Computed values

Compound; Space group; Case; Theory; Remark; Result; lab value
Ba2BiTaSe6; Fm-3m; -; PBEsol; -; volume 29.8 Å³ per atom; -
Li2NbOsS6; R-3; at 4 GPa; SevenNet-l3i5 (machine-learned potential); -; volume 16.9 Å³ per atom; -
ordered InSe0.5S0.5; R3m; +0.75% biaxial strain parallel to (0001); HSE06@PBE; doubtful: the step to a band edge, which was taken from another method's bands, may not hold here; calculated band gap 0.73 eV; -
ordered Mg0.5Cd0.5Se; P3m1; -; HSE06; -; calculated smallest direct gap 2.410 eV; -
DyFeNi4; P-6m2; -; PBEsol; -; "density of states within about 0.2 eV of the Fermi level 1.712 states/eV per atom; spin polarisation near the Fermi level -72.63 %; largest spin moment on one atom 4.664 μB"; -
Li2Co3NbO8; P63mc; +1.2% uniaxial strain along [11-20]; PET-OMat-S (machine-learned potential); -; "energy relative to the unstrained cell 0.897 meV/atom; uniaxial stress, positive in tension 2.456 GPa"; -
PdCo3; R-3m; -2.25% biaxial strain parallel to (0001); PBE; -; strain normal to the (0001) plane 1.515 %; -
GeZrO3; Amm2; -; PBE; -; energy of formation -2.35 eV per atom; -
CeLaRu4; F-43m; -; PET-OMat-S (machine-learned potential); -; volume 18.5 Å³ per atom; -
Lu4Co3Al16; P4/mmm; -; PBE; -; volume 17.1 Å³ per atom; -
V4NbN5; R-3m; -; PBEsol; -; volume 8.9 Å³ per atom; -
YLuH6O6; P-6; -; PBE; -; hole mass (harmonic mean over directions) 1.036 m_e; -
Bi2FeAlO6; Pmm2; -; LDA; not the ground state; largest spin moment on one atom 4.057 μB; -
CaCdAsI; Pmm2; +2% [001] uniaxial strain; HSE06@PBE; -; calculated smallest direct gap 2.020 eV; -
B2Te5; I4/m; -; PBEsol; -; lowest optical phonon at the zone centre (negative if imaginary) 85.20 cm⁻¹; -
GaP (gallium phosphide); R-3m; +1.2% biaxial strain parallel to (0001); PBEsol; -; "lattice constant a 3.874 Å; lattice constant c 18.99 Å; density 4.064 g/cm³; mean distance to the nearest neighbour 2.298 Å; shortest distance from P to its first shell of neighbours 2.207 Å; longest distance from P to its first shell of neighbours 2.388 Å"; unstrained GaP (zincblende, F-43m): density = 4.14 g/cm³ (300 K)
Sr2HfRuO6; P4/mbm; +1% biaxial strain in the (001) plane; PET-MAD-S 1.6 (machine-learned potential); -; "energy relative to the unstrained cell 2.657 meV/atom; mean in-plane stress, positive in tension 3.277 GPa"; -
rutile germanium dioxide; -; biaxially strained by +2% in the (100) plane, cell otherwise fixed; r2SCAN; -; "mean distance to the nearest neighbour 1.907 Å; shortest distance from Ge to its first shell of neighbours 1.907 Å; longest distance from Ge to its first shell of neighbours 1.935 Å"; -
cubic cesium antimonide; Fm-3m; -3% [110] uniaxial strain; PBEsol; doubtful; hole mass (harmonic mean over directions) 0.668 m_e; -
ordered Cs0.5Li0.5PbBr3; P4/mmm; -; PBE+D3; -; hole mass (harmonic mean over directions) 0.140 m_e; -
MnZnS2; Cm; +0.75% biaxial strain parallel to (001); PBEsol; doubtful; hole mass (harmonic mean over directions) 1.313 m_e; -
Cu5Sn3; P-6m2; -; SevenNet-0 (machine-learned potential); -; energy of formation 0.11 eV per atom; -
ordered BeZnS1.5Se0.5; P3m1; -; PBE+D3; -; mean electron mass 0.23 electron masses; -
Cs2RbNiF5; P4/mbm; -; r2SCAN; -; largest spin moment on one atom 1.720 μB; -